Formula  System  Functional  Remark  Result
clean (0001) facet of Ru  reaction C6H6N* + H2O → aniline + OH* at a full inhibitor layer of aniline (bound by aniline → C6H6N* + ½ H2; 1.9 per nm²), in-plane cell area 1.57 nm²  r2SCAN+rVV10  -  dTS(H–N) of the bond formed in the reaction 1.23 Å; O–H separation at the saddle point for the bond that breaks 1.26 Å; N–Ru separation at the saddle point for the bond that breaks 2.19 Å; smallest of the 7 scissile carbon–ruthenium bond distances at the transition state 2.15 Å; longest carbon–ruthenium distance in the transition state among the 7 such bonds broken in the reaction 2.62 Å; lower limit of the transition-state imaginary frequency 899 1/cm
CH3C(CH2)CH3* + O* -> CH3C(CH2)CH2* + OH* on Mo (110)  -  harmonic transition-state theory on RPBE//rev-vdW-DF2  -  log10 k_fwd (s⁻¹ per site, unit coverages) at 200 °C -0.4; log10 k_fwd (s⁻¹ per site, unit coverages) at 300 °C 1.9; log10 k_fwd (s⁻¹ per site, unit coverages) at 400 °C 3.6; log10 of the reverse rate constant in s⁻¹ at 300 °C, per site at unit coverages 5.3
InGaZnO4 in the amorphous state  In atom (bonded to 6 O; 3.83 Å from the defect) at interstitial H (charge -1; as H on metal; nearest metals Zn at 1.7 Å, Ga at 1.9 Å, In at 3.0 Å, In at 3.3 Å and Zn at 3.4 Å)  LAK on r2SCAN geometries  such values missed their lab check, which had only other elements; a learned potential made the glass; usually not the lowest form at this charge  C_Q (e²qQ/h) of ¹¹⁵In 153 MHz
α-cristobalite SiO2(101) with 4.9 single silanols per nm²  O atom (in C7H12HfNO2; bonded to O and Hf) of the adsorbed product of the step O-Hf(C5H5)(NMe2)2* + H2O2 → O-Hf(C5H5)(NMe2)(OOH)* + HNMe2 (earlier: HfCp(NMe2)3 binds at O-H and loses NMe2 as HNMe2), coverage 0.61 per nm²  HSE06 ΔSCF on r2SCAN+rVV10 geometries  not checked against measurements; the product may have lower forms; less sure, as electrons probably drifted into a level that the hole pulls down  ΔBE(O 1s) vs. O bonded to H and O in H2O2(g) -2.85 eV
dimerized Si(100) (2×1) with a monolayer of H, one on each dimer atom  O atom (in CO; bonded to C) of reacted CO (inserted into a surface Si-Si bond), adsorbed at an areal density of 0.85/nm²  r2SCAN on r2SCAN+rVV10 geometries  other products may be lower; less sure, as electrons probably drifted into a level that the hole pulls down  final-state Bader charge of O, including the core-hole charge -0.68 e; core-hole-induced increase in the adsorbate's Bader electron count (overestimates CT) 0.74
clean (111) facet of Cu  reaction Ru(EtCp)2 → C14H17Ru* + H* (by C-H scission; Ru(EtCp)2 = bis(ethylcyclopentadienyl)ruthenium) at a full inhibitor layer of trichloro(propyl)silane (bound by Si(nPr)Cl3 → SiC3H7Cl2* + Cl*; 2.0 per nm²), 1.48 nm² slab cell, gas phase at 10 Pa  transition-state theory on optB88-vdW//r2SCAN+rVV10  not checked against measurements; an unconfirmed saddle; the inhibitors move aside, over an unknown barrier; with estimated vibrations  Arrhenius activation energy Ea with the adsorbed state as initial state, T = 250 °C 1.26 eV; common logarithm of the forward reaction rate coefficient (per second, from the adsorbed state) at 250 °C 1.7; common logarithm of the rate coefficient for the reverse process (per second) at 250 °C 12.1; log10 of the reactive sticking coefficient at 250 °C -7.1
a free-standing (-111) film of 6 cation layers cut from monoclinic (P21/c) ZrO2  bare  LDA on r2SCAN+rVV10 geometries  not checked against measurements  surface energy σ (mean of both faces) 1.29 J/m²; energy measured from that of the bulk P21/c monoclinic structure 298.5 meV per cation; absolute difference in E_vac between the top and bottom surfaces 0.00 eV
fluorinated α-Al2O3(0001), with 15.3 F per nm²  reaction Al(CH3CN)* + 3 F* → Al vacancy + AlF3(CH3CN)(g) at a top Al atom (originally bonded to 3 O and 3 F), 1.37 nm² cell  RPBE//r2SCAN+rVV10  not checked against measurements; a state may be metastable  ΔE_des of the etch product 0.42 eV